C$_2$H$_4$ on amorphous SiO$_2$ with 4.1 OH/nm², coverage 0.69 per nm², intact; RPBE-D3//r2SCAN+rVV10 (remark: the same calculation in r2SCAN+rVV10 missed its lab check; one small patch, and a learned potential made the glass; the surface is metastable, as it has a lower form; at best metastable, as a reacted form is lower in r2SCAN+rVV10); adsorption energy (negative if bound) -0.43 eV